## Fe3CoB2 (space group Fmm2), in-plane biaxial strain of +1.6%, (010)-oriented, i.e. {110} in the tetragonal setting
RPBE results
N(E) within ~0.4 eV of EF: 0.736 states/eV per atom
spin polarisation near the Fermi level: -16.13 %
maximum local spin moment: 1.899 μB

## Ti2FeCo (space group P4/mmm)
r²SCAN results
N(E) within ~0.4 eV of EF: 0.509 states/eV per atom
spin polarisation near the Fermi level: 54.15 %
maximum local spin moment: 1.176 μB

## Al4C (space group R-3m)
GGA-PBEsol results
N(E) within ~0.4 eV of EF: 0.214 states/eV per atom

## ordered Hf0.5Ti0.5GeSi (space group F222)
DFT-LDA results
N(E) within ~0.4 eV of EF: 0.341 states/eV per atom

## L12 PdAu3, N_i^{0} defect, calculated in a cell of 32 atoms
RPBE results
N(E) within ~0.4 eV of EF: 0.334 states/eV per atom

## NaLaNi4Si2 (space group P-6m2), V_Ni^{0} defect (site 2 of 2), calculated in a cell of 32 atoms
GGA-PBEsol results
N(E) within ~0.4 eV of EF: 0.638 states/eV per atom

## YNi4B (space group P6/mmm), Sc substituting for Y (18-fold site), 25% Sc
DFT-LDA results
N(E) within ~0.4 eV of EF: 0.543 states/eV per atom

## PtCoNi2Si4 (space group Pm)
PW91 results
N(E) within ~0.4 eV of EF: 0.316 states/eV per atom

## SnCSi6 (space group R3m), V_Sn^{0} defect, calculated in a cell of 32 atoms
GGA-PBE results
N(E) within ~0.4 eV of EF: 0.243 states/eV per atom

## hR6-CaSi2, Sc_Ca defect, 25% Sc-doped
SCAN results
N(E) within ~0.4 eV of EF: 0.238 states/eV per atom

## A15 V3Si, Si_V^{0} defect, calculated in a cell of 32 atoms
GGA-PBEsol results
N(E) within ~0.4 eV of EF: 1.049 states/eV per atom

## Hf3Si3P8 (space group Imm2)
r²SCAN results
N(E) within ~0.4 eV of EF: 0.288 states/eV per atom

## ordered Zr0.5Ti0.5N (space group R-3m)
PBEsol+U results
N(E) within ~0.4 eV of EF: 0.372 states/eV per atom

## inverse Heusler Mn2CoSi (space group F-43m), neutral Mn vacancy (next to 4 Mn and 4 Si), 32-atom cell
LAK results
N(E) within ~0.4 eV of EF: 0.523 states/eV per atom
net spin magnetic moment per cell: 61.91 μB
maximum local spin moment: 3.558 μB

## TaNbC2 (space group P-6m2)
LAK results
N(E) within ~0.4 eV of EF: 0.393 states/eV per atom

## Ni2TlS2 (space group I4/mmm)
r²SCAN results
N(E) within ~0.4 eV of EF: 0.904 states/eV per atom